gaseous Sb(CF3)2, name: bis(trifluoromethyl)antimony by binary-encounter-Bethe (BEB) theory on G0W0 levels//ωB97X-D3(BJ) (remark: not checked against measurements) -> E(σ$_{max}$) for electron-impact ionization 102 eV
(100)-oriented Si slab with a 2×1 reconstruction and every dimer atom singly terminated by Br, one impact of a neutral 25 eV Cl atom, along the normal, straight-in line passing 0.93 Å from Br (z = +2.1 Å) and 0.70 Å from Si (z = 0), z from the top, slab at 0 K, when the projectile feels its largest force by PBEsol on r2SCAN geometries (remark: not checked against measurements; one trajectory, not a mean) -> potential energy referenced to the undisturbed surface and a distant projectile 10.01 eV
clean (0001) face of α-phase Al$_2$O$_3$, band of the antisymmetric Al-O stretch of O bonded to three Al and Hf (mixed with the symmetric Hf-O stretch of O bonded to three Al and Hf; Al-O stretch of O bonded to three Al and Hf; one mode per cell) at the reacting site after the step HfCl4 → HfCl3* + Cl*, 1.4 nm² supercell by r2SCAN+rVV10 (remark: other bonds also changed, which the equation doesn't show; the product may have lower forms) -> average interatomic distance in the bonds that stretch 1.805 Å, Cartesian harmonic force constant k coupling the two atoms along their bond 10.9 eV/Å², relative weight of the specified vibration in the band 49 %
ordered In$_{0.5}$Ga$_{0.5}$As, gallium recoil atom, CuAu-ordered zinc blende, PKA bonded to 4 As, 144-atom supercell, 0 K, recoil ≈3° off [-1-1-1], 68° from the nearest bond direction, impact parameter 2.2 Å to the In atom 3.5 Å ahead, single trajectory at E$_{PKA}$ = 7.57 eV by r2SCAN molecular dynamics -> Ga–In distance of closest approach in the simulation cell 2.58 Å, minimum In–In distance reached in the cell 3.49 Å
elementary step HCOOH(ad) → HCOO(ad) + H(ad) on acac-modified Mo(321) (ligand density 1.8 nm⁻²), 1.67 nm² cell, acac: acetylacetonate by harmonic transition-state theory on optB88-vdW//rev-vdW-DF2 (remark: the same calculation in rev-vdW-DF2 missed its lab check on clean surfaces' barriers; the layer has a lower arrangement that the search missed) -> base-10 logarithm of the forward reaction rate constant in s⁻¹ at 200 °C 8.7, base-10 logarithm of the forward reaction rate constant in s⁻¹ at 300 °C 9.4, base-10 logarithm of the forward reaction rate constant in s⁻¹ at 400 °C 9.9, log10 of the site-normalized backward rate constant in s⁻¹ at unit coverages, 300 °C -3.8
amorphous Ga-Zn oxide (Ga:Zn = 1:2), O atom (bonded to 1 Ga and 3 Zn; 3.16 Å from the defect) at an O vacancy holding one H (charge -1; as H on metal; the missing O was bonded to 1 Ga and 3 Zn; nearest metals Zn at 1.8 Å, Zn at 1.9 Å, Ga at 2.3 Å, Zn at 2.4 Å and Zn at 3.3 Å) by DFT (r2SCAN) (remark: such values missed their lab check; a learned potential made the glass; metals trap two of the electrons, and in HSE06 such forms are almost never as stable as charge +1; includes a lasting rearrangement of the glass) -> ¹⁷O quadrupolar coupling constant C_Q -3.63 MHz, quadrupolar asymmetry 0.40
the aqueous reaction NH2OH + SiH(OH)2(SiH3) → Si(OH)2(ONH2)(SiH3) + H2, undissociated molecules at 1 mol/L in pure water, no explicit solvent by PBE0-D3(BJ)/SMD//B3LYP-D4 (remark: checked against only a few measurements) -> ΔG at 25 °C -70.9 kJ mol⁻¹
GaN, vacancy-S pair ($\mathrm{V_{Ga}}$–$\mathrm{S_{N}}$), lowest-energy configuration for each charge state by hybrid DFT (HSE06) (remark: not checked against measurements) -> hydrostatic strain-induced shift in formation energy for charge state q = -1 at ΔV/V = -1.5%, with E$_F$ at the valence band maximum 166 meV, hydrostatic strain-induced shift in formation energy for charge state q = -1 at ΔV/V = +1.5%, with E$_F$ at the valence band maximum -179 meV, ΔE$_{form}$ (-2% biaxial strain, (001) plane, q = -1, E$_F$ at VBM) 147 meV, ΔE$_{form}$ (+2% biaxial strain, (001) plane, q = -1, E$_F$ at VBM) -417 meV, strain-induced shift in formation energy for the lowest-energy defect orientation, uniaxial stress along [100], -1% strain, q = -1, E$_F$ = E$_{VBM}$ -34 meV, strain-induced shift in formation energy for the lowest-energy defect orientation, uniaxial stress along [100], +1% strain, q = -1, E$_F$ = E$_{VBM}$ -96 meV
(0001) surface of α-quartz SiO$_2$ bearing 9.7 geminal silanols per nm², band of the O-H stretch of hydrogen-bonded OH bonded to Hf and Si (one mode per cell) at the reacting site after the step O-H* + HfCl4 → O-HfCl3* + HCl, 1.4 nm² supercell by rev-vdW-DF2 (remark: not checked against measurements; the product may have lower forms) -> I$_{IR}$ per cell (E ⊥ surface) 21 km/mol
decomposition of adsorbed Al(CH$_3$)F$_2$ to adsorbed AlF$_2$ and adsorbed CH$_3$ on Al/Ru-terminated RuAl(110) by harmonic transition-state theory on rev-vdW-DF2 (remark: this method missed its lab check on barriers) -> base-10 logarithm of the forward reaction rate constant in s⁻¹ at 200 °C 12.5, base-10 logarithm of the forward reaction rate constant in s⁻¹ at 300 °C 12.5, base-10 logarithm of the forward reaction rate constant in s⁻¹ at 400 °C 12.5, log10 of the site-normalized backward rate constant in s⁻¹ at unit coverages, 300 °C 11.3, log10 of the reaction probability per gas-surface collision at 300 °C 0.0
diffusion of the O self-interstitial along the (210) twin boundary in monoclinic HfO2, with charge -2 by hybrid DFT (HSE06) (remark: the same calculation in r2SCAN missed its lab check; no finite-size charge correction; the two grains differ in potential) -> E$_m$ along [001] 1.13 eV, E$_m$ in the plane, perpendicular to [001] 1.82 eV, excess migration barrier over bulk for the easiest direction 0.89 eV
Al$_2$Cu (I4/mcm, no. 140), substitutional-interstitial Mn-N pair (Mn on the Cu site), θ phase, 96-atom host supercell by DFT (r2SCAN) (remark: not checked against measurements; the functionals find different magnetic states; may not be converged with the k-mesh; only an order of magnitude, with no vibrational entropy) -> common logarithm of the equilibrium pair formation constant at 100 °C (pairs over the product of unbound solutes, each normalised per host atom, at infinite dilution) 1.8, common logarithm of the equilibrium pair formation constant at 400 °C (pairs over the product of unbound solutes, each normalised per host atom, at infinite dilution) 1.6
low-density amorphous InGaZnO$_4$ (5.53 g/cm³), O atom (bonded to 2 In and 1 Zn; 3.71 Å from the defect) at interstitial H (charge +1; as a hydroxyl; nearest metals In at 2.7 Å, In at 2.8 Å, In at 3.0 Å, Ga at 3.2 Å and Ga at 3.3 Å) by LAK on r2SCAN geometries (remark: such values missed their lab check; a learned potential made the glass; includes a lasting rearrangement of the glass) -> ¹⁷O quadrupolar coupling constant C_Q 4.92 MHz
Al$_2$Au (Fm-3m, no. 225) by RPBE on rescaled r2SCAN geometries (remark: not checked against measurements) -> bulk ballistic G/A along [100] (T = 300 K) 0.727 ×10¹⁵ S/m²
cleavage of the SiHF-Si back bond (the Si-Si bond) by aqueous HF$_2$⁻ and NH$_4$⁺ on an edge of a ten-atom Si cluster capped with H, representing a Si(100) face, associative route in 1 M pre-associated etchant with 3 extra explicit solvent waters by ωB97M-V/C-PCM//B3LYP-D4 (remark: this method missed its lab check) -> ΔG‡(25 °C, largest rise from reactants or any earlier minimum) 65.8 kJ mol⁻¹, log₁₀(k$_{TST}$/s⁻¹) per bond (25 °C, [preassociated etchant] = 1 M) 1.3
TaN (P-6m2), cleavage through a sheet of Mn on Ta sites in the (10-10) plane, WC-type structure, 2.95 Mn per nm² or 1 per 4 primitive cells of the plane, neutral cell, cut between atomic planes 1.70 Å apart, with N outermost on one side and Ta on the other by PBEsol on rescaled r2SCAN geometries (remark: not checked against measurements; may be of another magnetic state) -> change in unrelaxed cleavage energy per Mn atom with respect to the pristine crystal -1.98 eV, critical stress σ$_c$ for rigid cleavage, estimated at the r²SCAN peak-stress opening 51.6 GPa, relative change in peak traction compared with the pure crystal, estimated at the r2SCAN peak opening -18.0 %